Calculated properties

Within harmonic transition-state theory on rev-vdW-DF2, the step MoO2Cl2* + Si* → MoO2Cl* + SiCl* on Mo(110) with a preadsorbed Si coverage of 10.7 nm⁻² (1.12 nm² cell) (remark: this method missed its lab check on clean surfaces' barriers; an adsorbed state may be short-lived; the surface itself rearranges; may be too fast, as any rise to the separated fragments isn't counted) is found to have a 200 °C forward rate constant per site at unit coverages, log10(k/s⁻¹) of 3.7, a 300 °C forward rate constant per site at unit coverages, log10(k/s⁻¹) of 5.3 and a 400 °C forward rate constant per site at unit coverages, log10(k/s⁻¹) of 6.4.
the reaction CHCHCHCHCCHC* → CCHCHCHCCHC* + H* on Rh(111) was studied in harmonic transition-state theory on rev-vdW-DF2 (remark: this method missed its lab check on barriers), where its log10 kf(200 °C) in s⁻¹ equals 9.6, its log10 kf(300 °C) in s⁻¹ equals 10.3, its log10 kf(400 °C) in s⁻¹ equals 10.8 and its log10 of the reverse reaction rate per site in s⁻¹ at unit coverages and 300 °C equals 7.8.
the splitting of adsorbed RuF into ruthenium and fluorine adatoms on the (0001) face of ruthenium already covered with 5.9 iodine atoms per square nanometer (1.02 nm² cell) was studied in harmonic transition-state theory on RPBE//rev-vdW-DF2 (remark: the barrier may be too high, as the path starts above the reactants' lowest state), where its log10 kf(200 °C) in s⁻¹ equals 7.9, its log10 kf(300 °C) in s⁻¹ equals 8.8, its log10 kf(400 °C) in s⁻¹ equals 9.4 and its log10 of the reverse reaction rate per site in s⁻¹ at unit coverages and 300 °C equals 8.2.
Within harmonic transition-state theory on RPBE//rev-vdW-DF2, hydrogen transfer from adsorbed CH3NCH2 to the Si-terminated TiSi(210) surface (b < c < a setting) to form adsorbed CH3NCH is found to have a log10 kf(200 °C) in s⁻¹ of 5.9, a log10 kf(300 °C) in s⁻¹ of 7.2, a log10 kf(400 °C) in s⁻¹ of 8.1, a log10 of the reverse reaction rate per site in s⁻¹ at unit coverages and 300 °C of 9.0 and a log10 of the reaction probability per incident gas molecule at 300 °C of -5.6.
Within harmonic transition-state theory on rev-vdW-DF2, the reaction Al(C2H5)2(Cp)* → Al(C2H5)2* + (Cp)* on Al-terminated Al3Ti(110) (remark: this method missed its lab check on barriers; the barrier may be far too high, as the path may not begin at the reactant's lowest pose; DFT didn't follow the whole path) is found to have a log10 kf(200 °C) in s⁻¹ of 7.8, a log10 kf(300 °C) in s⁻¹ of 8.8, a log10 kf(400 °C) in s⁻¹ of 9.5, a log10 of the reverse reaction rate per site in s⁻¹ at unit coverages and 300 °C of 3.6 and a log10 of the reaction probability per incident gas molecule at 300 °C of -0.6.
Within harmonic transition-state theory on r2SCAN+rVV10//rev-vdW-DF2, the surface reaction WOCl4* + SiH3* ⟶ WOCl3* + SiH3Cl* on the Si-terminated tetragonal WSi2(112) slab (remark: the same calculation in rev-vdW-DF2 missed its lab check on barriers; further bonds break past the saddle) is found to have a 200 °C forward rate constant per site at unit coverages, log10(k/s⁻¹) of -0.5, a 300 °C forward rate constant per site at unit coverages, log10(k/s⁻¹) of 1.6 and a 400 °C forward rate constant per site at unit coverages, log10(k/s⁻¹) of 3.1.
Within harmonic transition-state theory on rev-vdW-DF2, the decomposition CNH2* → CNH* + H* over Si-terminated PtSi(011), indexed with b < a < c (remark: this method missed its lab check on barriers; the surface itself rearranges) is found to have a log10 kf(200 °C) in s⁻¹ of 5.0, a log10 kf(300 °C) in s⁻¹ of 6.5 and a log10 kf(400 °C) in s⁻¹ of 7.5.
Within harmonic transition-state theory on optB88-vdW//rev-vdW-DF2, CH3OH* → CH3* + OH* on Al/Sc-terminated Al3Sc(111) (remark: the same calculation in rev-vdW-DF2 missed its lab check on barriers) is found to have a log10 kf(200 °C) in s⁻¹ of 2.9, a log10 kf(300 °C) in s⁻¹ of 4.7, a log10 kf(400 °C) in s⁻¹ of 6.0, a log10 of the reverse reaction rate per site in s⁻¹ at unit coverages and 300 °C of -8.6 and a log10 of the reaction probability per incident gas molecule at 300 °C of -3.2.
the surface reaction BH3* + F* ⟶ BH2* + HF* on the Ir(211) slab was studied in harmonic transition-state theory on rev-vdW-DF2 (remark: this method missed its lab check on barriers; an earlier saddle may be higher), where its 200 °C forward rate constant per site at unit coverages, log10(k/s⁻¹) equals 7.0, its 300 °C forward rate constant per site at unit coverages, log10(k/s⁻¹) equals 8.2, its 400 °C forward rate constant per site at unit coverages, log10(k/s⁻¹) equals 9.0 and its log10 of the reverse reaction rate per site in s⁻¹ at unit coverages and 300 °C equals 7.8.
decomposition of surface-bound CH2C(CH2)C(CH)CH to CH2C(CH2)CCH* and CH* on Ru/Si-terminated CsCl-type RuSi (110) was studied in harmonic transition-state theory on RPBE//rev-vdW-DF2 (remark: the surface itself rearranges), where its log10 kf(200 °C) in s⁻¹ equals 1.9, its log10 kf(300 °C) in s⁻¹ equals 3.9, its log10 kf(400 °C) in s⁻¹ equals 5.3 and its log10 of the reverse reaction rate per site in s⁻¹ at unit coverages and 300 °C equals 9.9.
the reaction Mo(N(CH3)2)2* + H* → Mo(N(CH3)2)* + HN(CH3)2* on Mo/N-terminated β-Mo2N(001) was studied in harmonic transition-state theory on RPBE//rev-vdW-DF2 (remark: the saddle is only one stage's, and another may be higher; DFT didn't follow the whole path), where its 200 °C forward rate constant per site at unit coverages, log10(k/s⁻¹) equals -4.4, its 300 °C forward rate constant per site at unit coverages, log10(k/s⁻¹) equals -1.3, its 400 °C forward rate constant per site at unit coverages, log10(k/s⁻¹) equals 0.9 and its log10 of the reverse reaction rate per site in s⁻¹ at unit coverages and 300 °C equals 6.3.
dissociation of adsorbed Si2Cl6 into 2 adsorbed SiCl3 on the Ni/Si-terminated NiSi(111) surface was studied in harmonic transition-state theory on r2SCAN+rVV10//rev-vdW-DF2 (remark: the same calculation in rev-vdW-DF2 missed its lab check on barriers; only an estimate, as no saddle converged), where its log10 kf(200 °C) in s⁻¹ equals 4.4, its log10 kf(300 °C) in s⁻¹ equals 5.8, its log10 kf(400 °C) in s⁻¹ equals 6.8, its log10 of the reverse reaction rate per site in s⁻¹ at unit coverages and 300 °C equals -11.1 and its log10 of the reaction probability per incident gas molecule at 300 °C equals -6.5.
CH2NH* → CH2* + NH* on Si-terminated Mo3Si(110) was studied in harmonic transition-state theory on r2SCAN+rVV10//rev-vdW-DF2 (remark: the same calculation in rev-vdW-DF2 missed its lab check on barriers), where its log10 kf(200 °C) in s⁻¹ equals -1.7, its log10 kf(300 °C) in s⁻¹ equals 1.0, its log10 kf(400 °C) in s⁻¹ equals 2.9, its log10 of the reverse reaction rate per site in s⁻¹ at unit coverages and 300 °C equals -1.9 and its log10 of the reaction probability per incident gas molecule at 300 °C equals -1.9.
Within harmonic transition-state theory on RPBE//rev-vdW-DF2, the loss of one Cl atom from adsorbed Al(C2H5)2Cl to the Al/Rh-terminated RhAl(110) surface, leaving Al(C2H5)2* and Cl* is found to have a log10 kf(200 °C) in s⁻¹ of 12.6, a log10 kf(300 °C) in s⁻¹ of 12.9, a log10 kf(400 °C) in s⁻¹ of 13.0, a log10 of the reverse reaction rate per site in s⁻¹ at unit coverages and 300 °C of 13.1 and a log10 of the reaction probability per incident gas molecule at 300 °C of -2.4.
the reaction CHNH* → CNH* + H* on Si-terminated C49-TiSi2(021) (axes a < c < b) was studied in harmonic transition-state theory on r2SCAN+rVV10//rev-vdW-DF2 (remark: the same calculation in rev-vdW-DF2 missed its lab check on barriers), where its log10 kf(200 °C) in s⁻¹ equals 6.7, its log10 kf(300 °C) in s⁻¹ equals 7.7, its log10 kf(400 °C) in s⁻¹ equals 8.5 and its log10 of the reverse reaction rate per site in s⁻¹ at unit coverages and 300 °C equals 9.0.
the reaction WF* + H* → W* + HF* on W(110) was studied in harmonic transition-state theory on optB88-vdW//rev-vdW-DF2 (remark: the same calculation in rev-vdW-DF2 missed its lab check on barriers; probably too high; only an estimate, as no saddle converged), where its 200 °C forward rate constant per site at unit coverages, log10(k/s⁻¹) equals -10.9, its 300 °C forward rate constant per site at unit coverages, log10(k/s⁻¹) equals -6.2, its 400 °C forward rate constant per site at unit coverages, log10(k/s⁻¹) equals -2.9 and its log10 of the reverse reaction rate per site in s⁻¹ at unit coverages and 300 °C equals 12.9.
the reaction O2* → 2 O* on Si-terminated NbSi2(10-12) was studied in harmonic transition-state theory on r2SCAN+rVV10//rev-vdW-DF2 (remark: the same calculation in rev-vdW-DF2 missed its lab check on barriers; it probably has a faster way to split; no saddle, as the path falls straight to the products), where its log10 kf(200 °C) in s⁻¹ equals 12.0, its log10 kf(300 °C) in s⁻¹ equals 12.1, its log10 kf(400 °C) in s⁻¹ equals 12.2 and its log10 of the reaction probability per incident gas molecule at 300 °C equals 0.0.
the reaction Al(CH3)2ClI* → Al(CH3)2I* + Cl* on Al-terminated θ-CuAl2(001) was studied in harmonic transition-state theory on RPBE//rev-vdW-DF2 (remark: a lower path, on which other bonds change too, may exist), where its log10 kf(200 °C) in s⁻¹ equals 4.6, its log10 kf(300 °C) in s⁻¹ equals 5.9, its log10 kf(400 °C) in s⁻¹ equals 6.9 and its log10 of the reverse reaction rate per site in s⁻¹ at unit coverages and 300 °C equals 5.7.
CHC(CF)O* → CHC(C)O* + F* on Cu(111) was studied in harmonic transition-state theory on RPBE//rev-vdW-DF2, where its log10 kf(200 °C) in s⁻¹ equals 3.2, its log10 kf(300 °C) in s⁻¹ equals 4.9, its log10 kf(400 °C) in s⁻¹ equals 6.2 and its log10 of the reverse reaction rate per site in s⁻¹ at unit coverages and 300 °C equals 6.2.
Within harmonic transition-state theory on RPBE//rev-vdW-DF2, the elementary step AlBrCl3* + * → AlBrCl2* + Cl* on Al3Ta(110) with Al termination is found to have a log10 kf(200 °C) in s⁻¹ of 12.2, a log10 kf(300 °C) in s⁻¹ of 12.3, a log10 kf(400 °C) in s⁻¹ of 12.3 and a log10 of the reverse reaction rate per site in s⁻¹ at unit coverages and 300 °C of 8.8.
the reaction Ta((CH3)3CNH)(NH2)* → Ta((CH3)3CN)(NH2)* + H* on N-terminated ε-TaN(10-11) was studied in harmonic transition-state theory on rev-vdW-DF2 (remark: this method missed its lab check on barriers; the barrier may be too low, as DFT didn't follow the whole path), where its log10 kf(200 °C) in s⁻¹ equals 8.4, its log10 kf(300 °C) in s⁻¹ equals 9.4, its log10 kf(400 °C) in s⁻¹ equals 10.1 and its log10 of the reverse reaction rate per site in s⁻¹ at unit coverages and 300 °C equals -1.6.
Within harmonic transition-state theory on RPBE//rev-vdW-DF2, the loss of one H atom from adsorbed C2H4 to the Al/Ni-terminated NiAl(110) surface, leaving CH2CH* and H* (remark: the reactant is unbound in this method, so this means little) is found to have a log10 kf(200 °C) in s⁻¹ of 2.3, a log10 kf(300 °C) in s⁻¹ of 4.1 and a log10 kf(400 °C) in s⁻¹ of 5.3.
the reaction CNH2* → NH2* + C* on Al/Ir-terminated IrAl(110) was studied in harmonic transition-state theory on optB88-vdW//rev-vdW-DF2 (remark: the same calculation in rev-vdW-DF2 missed its lab check on barriers; the surface itself rearranges), where its log10 kf(200 °C) in s⁻¹ equals -2.2, its log10 kf(300 °C) in s⁻¹ equals 0.5, its log10 kf(400 °C) in s⁻¹ equals 2.4 and its log10 of the reverse reaction rate per site in s⁻¹ at unit coverages and 300 °C equals 8.0.
Within harmonic transition-state theory on rev-vdW-DF2, the elementary step Al(N(CH3)2)(Cp)* → Al(Cp)* + N(CH3)2* on the Al/Co termination of CoAl(110) (remark: this method missed its lab check on barriers) is found to have a log10 kf(200 °C) in s⁻¹ of 0.6, a log10 kf(300 °C) in s⁻¹ of 2.9, a log10 kf(400 °C) in s⁻¹ of 4.5 and a log10 of the reverse reaction rate per site in s⁻¹ at unit coverages and 300 °C of 5.7.